Computed values

r2SCAN-D4//ωB97X-D3(BJ) run on the gas-phase dissociative ionization e⁻ + Fe(C4H6)(CO)2 → Fe(CO)2 + 1,3-C4H6⁺ + 2 e⁻, ligand: butadiene (remark: not checked against measurements; a ground state's spin is unsure) finished: thermochemical threshold energy at 0 K = 11.25 eV
PBE0-D3(BJ)//ωB97X-D3(BJ) run on gas-phase dissociative electron attachment e⁻ + ReO3Me → ReO3 + CH3⁻ (remark: not checked against measurements) finished: thermochemical threshold energy at 0 K = 3.55 eV
B2GP-PLYP-D3(BJ)//ωB97X-D3(BJ) run on gas-phase dissociative ionization e⁻ + InH2(SiMe3) → InH2 + SiMe3⁺ + 2 e⁻ (remark: not checked against measurements) finished: thermochemical threshold energy at 0 K = 8.87 eV
r2SCAN-D4//ωB97X-D3(BJ) run on dissociative electron ionisation of an isolated AlH2(OH) molecule into AlH2⁺, neutral OH and 2 outgoing electrons (remark: not checked against measurements) finished: thermochemical threshold energy at 0 K = 12.62 eV
CCSD(T)//ωB97X-D3(BJ) run on gas-phase dissociative ionization e⁻ + MoOCl(OMe) → MoCl(OMe)⁺ + O + 2 e⁻ (remark: not checked against measurements; some of this molecule's thresholds have a large triples correction) finished: thermochemical threshold energy at 0 K = 14.19 eV
B2GP-PLYP-D3(BJ)//ωB97X-D3(BJ) run on gas-phase dissociative electron attachment e⁻ + SiMe3(NHMe) → SiMe3 + NHMe⁻ (remark: not checked against measurements) finished: thermochemical threshold energy at 0 K = 3.95 eV
ωB97M-V//ωB97X-D3(BJ) run on gas-phase ion-pair formation e⁻ + Hf(OMe)4(PH3) → Hf(OMe)4⁻ + PH3⁺ + e⁻ (remark: not checked against measurements) finished: thermochemical threshold energy at 0 K = 10.70 eV
r2SCAN-D4//ωB97X-D3(BJ) run on gas-phase ion-pair formation e⁻ + IrCp(CO)(N2) → Ir(CO)(N2)⁺ + Cp⁻ + e⁻ (remark: not checked against measurements) finished: thermochemical threshold energy at 0 K = 10.27 eV
ωB97M-V//ωB97X-D3(BJ) run on gas-phase DI channel e⁻ + CH2FCN → 2e⁻ + CH2CN⁺ + F, parent molecule: fluoroacetonitrile finished: thermochemical threshold energy at 0 K = 14.42 eV
B2GP-PLYP-D3(BJ)//ωB97X-D3(BJ) run on gas-phase dissociative ionization e⁻ + TiMeF3 → TiMeF2 + F⁺ + 2 e⁻ (remark: not checked against measurements) finished: thermochemical threshold energy at 0 K = 23.40 eV
ωB97M-V//ωB97X-D3(BJ) run on gas-phase dissociative ionization e⁻ + MoO2Cl(OEt) → MoO2Cl + OEt⁺ (rearranged) + 2 e⁻ (remark: not checked against measurements) finished: thermochemical threshold energy at 0 K = 10.34 eV
ωB97M-V//ωB97X-D3(BJ) run on the gas-phase dissociative electron attachment e⁻ + GeHI2 → GeI2⁻ + H (remark: not checked against measurements) finished: thermochemical threshold energy at 0 K = -0.43 eV
B2GP-PLYP-D3(BJ)//ωB97X-D3(BJ) run on the gas-phase ion-pair formation e⁻ + Si(NEtMe)(OMe)2 → Si(OMe)2⁺ + NEtMe⁻ + e⁻ (remark: not checked against measurements) finished: thermochemical threshold energy at 0 K = 9.80 eV
CCSD(T)//ωB97X-D3(BJ) run on gas-phase DI channel e⁻ + AsCl2 → 2e⁻ + AsCl⁺ + Cl (remark: not checked against measurements) finished: thermochemical threshold energy at 0 K = 12.02 eV
B2GP-PLYP-D3(BJ)//ωB97X-D3(BJ) run on gas-phase dissociative electron attachment e⁻ + GeMe3(SiCl3) → GeMe3⁻ + SiCl3 (remark: not checked against measurements) finished: thermochemical threshold energy at 0 K = 2.24 eV
PBE0-D3(BJ)//ωB97X-D3(BJ) run on the gas-phase dissociative electron attachment e⁻ + HfCl2Br → HfCl2 + Br⁻ (remark: not checked against measurements) finished: thermochemical threshold energy at 0 K = 1.31 eV
ωB97M-V//ωB97X-D3(BJ) run on gas-phase electron-impact dissociative ionization InO + e⁻ → In⁺ + O + 2e⁻ (remark: not checked against measurements) finished: thermochemical threshold energy at 0 K = 9.12 eV
CCSD(T)//ωB97X-D3(BJ) run on process CF2I(g) + e⁻ → CF2(g) + I⁺(g) + 2e⁻ (remark: not checked against measurements) finished: thermochemical threshold energy at 0 K = 10.93 eV
r2SCAN-D4//ωB97X-D3(BJ) run on SiClI⁻ formation by electron attachment to gas-phase SiHClI with loss of a neutral hydrogen atom (remark: not checked against measurements) finished: thermochemical threshold energy at 0 K = 0.59 eV
r2SCAN-D4//ωB97X-D3(BJ) run on the gas-phase ion-pair formation e⁻ + Ga(SiMe3)Cl2 → Ga(SiMe3)Cl⁺ (rearranged) + Cl⁻ + e⁻ (remark: not checked against measurements) finished: thermochemical threshold energy at 0 K = 6.39 eV
B2GP-PLYP-D3(BJ)//ωB97X-D3(BJ) run on dissociation of an isolated MoO2I2 molecule into MoOI2 and O⁻ upon capture of a free electron (remark: not checked against measurements) finished: thermochemical threshold energy at 0 K = 5.05 eV
ωB97M-V//ωB97X-D3(BJ) run on gas-phase dissociative electron attachment e⁻ + Cu(OiPr) → Cu⁻ + OiPr (remark: not checked against measurements) finished: thermochemical threshold energy at 0 K = 1.54 eV
r2SCAN-D4//ωB97X-D3(BJ) run on Al(O2CH)2⁺ + O2CH⁻ channel in the electron-impact ion-pair dissociation of gas-phase Al(O2CH)3 (remark: not checked against measurements) finished: thermochemical threshold energy at 0 K = 8.69 eV
PBE0-D3(BJ)//ωB97X-D3(BJ) run on Ir(PF3)⁻ formation by electron attachment to gas-phase IrCl(PF3) with loss of a neutral chlorine atom (remark: not checked against measurements; includes a large, rough spin-orbit shift; a ground state's spin is unsure) finished: thermochemical threshold energy at 0 K = 2.32 eV
CCSD(T)//ωB97X-D3(BJ) run on gas-phase dissociative ionization e⁻ + Al(iPr)Cl2 → AlCl2⁺ + iPr + 2 e⁻ (remark: not checked against measurements) finished: thermochemical threshold energy at 0 K = 10.99 eV
r2SCAN-D4//ωB97X-D3(BJ) run on gas-phase ion-pair formation e⁻ + GaHMeCl → GaMeCl⁺ + H⁻ + e⁻ (remark: not checked against measurements) finished: thermochemical threshold energy at 0 K = 9.61 eV
B2GP-PLYP-D3(BJ)//ωB97X-D3(BJ) run on gas-phase dissociative ionization e⁻ + C6HF5 → C6HF4⁺ (SMILES Fc1[c]cc(F)c(F)c1F) + F + 2 e⁻, parent molecule: pentafluorobenzene (remark: this method's mean absolute error is over its lab check's limit) finished: thermochemical threshold energy at 0 K = 14.80 eV
PBE0-D3(BJ)//ωB97X-D3(BJ) run on the gas-phase dissociative ionization e⁻ + AlH2(NEt2) → AlH(NEt2)⁺ + H + 2 e⁻ (remark: not checked against measurements) finished: thermochemical threshold energy at 0 K = 9.53 eV
B2GP-PLYP-D3(BJ)//ωB97X-D3(BJ) run on dissociative electron capture by gaseous Ti(SH)2 to form the Ti(SH)⁻ anion and neutral SH (remark: not checked against measurements) finished: thermochemical threshold energy at 0 K = 2.72 eV
PBE0-D3(BJ)//ωB97X-D3(BJ) run on gas-phase dissociative ionization e⁻ + Co(acac) → Co⁺ + acac + 2 e⁻, acac: acetylacetonato (remark: not checked against measurements) finished: thermochemical threshold energy at 0 K = 11.29 eV
r2SCAN-D4//ωB97X-D3(BJ) run on dissociation of an isolated ScOF molecule into ScF and O⁻ upon capture of a free electron (remark: not checked against measurements) finished: thermochemical threshold energy at 0 K = 5.45 eV
ωB97M-V//ωB97X-D3(BJ) run on gas-phase CF3⁺ formation via e⁻ + Se(CF3)2 → Se(CF3) + CF3⁺ + 2e⁻ (remark: not checked against measurements) finished: thermochemical threshold energy at 0 K = 11.63 eV